First-principles data

We ran DD-PBE0 on HSE06 geometries on a F_O-Ba_Hf pair in baddeleyite-type hafnium(IV) oxide (charge 0, spin 1/2, on the O site with 3 Hf at a mean 2.08 Å, about C1 symmetry, nucleus: Hf with 7 O at 2.00 to 2.76 Å, 2.76 Å from the atom with the most spin) (remark: this charge is never the stable one) and found that its net spin within the atom's Voronoi cell is -0.010 electrons.
When the reaction Se-Se + HCl → Se-Cl + H-Se of one molecule with one Se-Se bond in As2Se3 in non-crystalline form (at one 2.36 Å bond picked for a low transition state, with the attacked Se bonded to 1 Se and 1 As, and the leaving Se to 1 Se and 1 As at an angle of 99° to the bond, in the product) is calculated with r2SCAN+rVV10 (remark: a learned potential made the glass), the atoms-in-molecules (AIM) charge on the Se undergoing attack is 0.09 e, the net Bader charge on the departing Se is -0.10 e, the QTAIM charge of the molecule's Cl atom is -0.38 e and the q_Bader(transferred H) is -0.02 e.
We ran harmonic transition-state theory on RPBE//rev-vdW-DF2 on the reaction Mo(PhEt)2* → Mo(PhEt)* + PhEt* on Mo(111) (PhEt: ethylbenzene) (remark: an adsorbate's ring lies on the surface, and has nearly left its metal; the reactant is unbound in this method, so this means little) and found that its log10(k1/s⁻¹), forward step, T = 200 °C is 12.1, its log10(k1/s⁻¹), forward step, T = 300 °C is 12.2 and its log10(k1/s⁻¹), forward step, T = 400 °C is 12.3.
We ran harmonic transition-state theory on r2SCAN+rVV10//rev-vdW-DF2 on the reaction SiH2I2* → SiHI2* + H* on Si-terminated Mo3Si(110) precovered with 3.7 PF3 per nm² (1.35 nm² cell) (remark: the same calculation in rev-vdW-DF2 missed its lab check on clean surfaces' barriers; the layer rearranges into a higher form than its reference, and a lower one may exist; the saddle is mainly another motion than the bond's breaking) and found that its log10(k1/s⁻¹), forward step, T = 200 °C is 12.3, its log10(k1/s⁻¹), forward step, T = 300 °C is 12.3, its log10(k1/s⁻¹), forward step, T = 400 °C is 12.3 and its log10(sr) at 300 °C, with sr the reactive sticking coefficient without blocking by the layer is 0.0.
We ran rev-vdW-DF2 on SiH2I2* dissociation to SiH2I* + I* on the (10-12) face of Si-terminated TaSi2 carrying 7.9 CH3 per nm² (A = 1.53 nm²) (remark: this method missed its lab check on clean surfaces' barriers; the surface itself rearranges; an adsorbed state may be short-lived; it may split as it lands; the layer has a lower arrangement that the search missed; a lower path, on which other bonds change too, may exist; the barrier may be too low, as DFT didn't follow the whole path) and found that its Ea from the adsorbed reactant is 2.01 eV.
We ran HISS on a near-interface V_Si in the pseudomorphic Si/Si0.75Ge0.25(001) heterostructure (2.1 Å into the Si0.75Ge0.25 from interface 1, at a site bonded to 4 Si, Fermi level at the VBM of Si0.75Ge0.25, against Si) (remark: one site in one model; not checked against measurements) and found that its formation energy of the defect with charge q = -2 is 6.47 eV.
We ran TASK on S on Si's site near the interface of SiO2 on Si0.75Ge0.25(001) strained to Si (Si0.75Ge0.25 side of interface 1, d = 3.9 Å) (remark: one site in one model; shallow levels aren't counted) and found that its lowest-energy charge state with the Fermi level at the Si0.75Ge0.25 valence band edge is 1 e and its stable charge state for the Fermi level at the Si0.75Ge0.25 conduction band minimum is 0.00 e.
When Hg on Ge's site in rutile GeO2 (P42/mnm) (charge +1, spin 1/2, about D2h symmetry, nucleus: Ge with 6 O at 1.86 to 1.94 Å, 3.49 Å from the atom with the most spin, mean of 4 alike) is calculated with r2SCAN on HSE06 geometries, the e²qQ/h of ⁷³Ge is 17.0 MHz and the net spin within the atom's Voronoi cell is 0.000 electrons.